Calculated properties

We ran PBEsol on tetragonal Y₂SnN₂ in I4/mmm, #139 (remark: without LO-TO splitting) and found that its highest phonon wavenumber at q = 0 (without LO–TO splitting) is 473 cm^-1.
We ran PBEsol+D3(BJ) on rhombohedral Mg₂CdZnSe₄ in R3m, #160 and found that its formation enthalpy is -0.8 eV per atom.